Calculated properties

Q: What does DFT (r2SCAN) give for ZrSn2Ga [I4/mmm, no. 139]?
A: The lowest zone-centre optic mode frequency (negative when imaginary) is 72.98 1/cm.

Q: What does SevenNet-l3i5 (machine-learned potential) give for Ta2HfW5 [P-4m2, no. 115]?
A: The lowest zone-centre optic mode frequency (negative when imaginary) is 88.86 1/cm.

Q: What does DFT-PBEsol give for CdHg2In3Sb3S3 [Cm, no. 8]?
A: The lowest zone-centre optic mode frequency (negative when imaginary) is 21.43 1/cm.

Task: estimate the DFT (r2SCAN) result for Fe2Ni3Pd [P4/mmm].
Answer: lowest zone-centre optic mode frequency (negative when imaginary) 90.51 1/cm